DFT results

At the r²SCAN level, Hg$_{\mathrm{Zn}}$ (next to 8 Hf, 1 Pt and 5 Zn) in Hf$_5$PtZn$_4$ (space group P4/mmm) (1 of 16 replaced) shows an a of 3.339 Å, a cell length c of 16.11 Å, a ⟨d⟩ from the doped site to its 14 NNs of 3.096 Å and a change in average atomic volume of 0.996 %. At the r²SCAN level, a MnAl$_2$(010) slab (space group Fddd) (3.9 Å thick) shows a theoretical E$_g$ of 0.00 eV. According to LAK, AlGaS2I2 (space group Pc) has an average electron effective mass of 0.52 m_0. At the HSE level, the (010) surface of Mg2B (space group C2/m) (9.4 Å film) (remark: doubtful) shows a N(E) within ~0.2 eV of E$_F$ of 0.278 states/eV per atom. At the GGA-PBEsol level, a TaMo$_3$C$_2$N$_2$(11$\bar{2}$0) slab (space group P$\bar{6}$m2) (7.2 Å thick) shows an E$_{vac}$ − E$_F$ of 4.07 eV. According to SevenNet-l3i5 (machine-learned potential), Hf$_{\mathrm{Ti}}$ in beta-Ti$_3$Au (space group Pm$\bar{3}$n) (1 of 24 replaced) has a ΔE$_{sub}$ of 0.30 eV. According to LDA, Sn$_{\mathrm{Sb}}$ (site 6 of 6) in InAl$_5$Sb$_6$ (space group Pm) (1 of 12 replaced) has a ΔE$_{sub}$ of 1.08 eV. At the r²SCAN+SOC level, Bi$_{\mathrm{i}}^{×}$ in LaSnBi$_2$ (space group P4/mmm) (cell size N$_{atoms}$ = 32) shows a N(E) within ~0.4 eV of E$_F$ of 0.535 states/eV per atom. According to r²SCAN, Zn$_{\mathrm{Mg}}$ in BaCa$_2$Mg$_2$Sn$_2$ (space group R$\bar{3}$m) (1 of 8 replaced) has an a of 5.060 Å, a cell length c of 29.21 Å, a ⟨d⟩ from the doped site to its 6 NNs of 3.037 Å and a change in average atomic volume of -0.882 %. At the PBEsol+SOC level, Si$_{\mathrm{Sn}}$ in NpIrSn (space group P$\bar{6}$2m) (1 of 9 replaced) shows a N(E) within ~0.4 eV of E$_F$ of 1.784 states/eV per atom, a total magnetization of the cell of 26.11 μ_B, a maximum spin magnetic moment on a single atom of 3.015 μ_B and a magnitude of the largest atomic orbital magnetic moment of 2.990 μ_B. According to vdW-DF-cx, Zr substituting for La in LaCoIn5 (space group P4/mmm) (1 in 4) (remark: doubtful: it includes the strain energy of another functional's geometry) has a ΔE$_{sub}$ of 1.16 eV. At the r²SCAN+SOC level, Hf substituting for Y (next to 2 Al and 6 Zn) in Y4Zn3Al (space group Pmmm) (1 in 16) shows a N(E) within ~0.4 eV of E$_F$ of 0.668 states/eV per atom.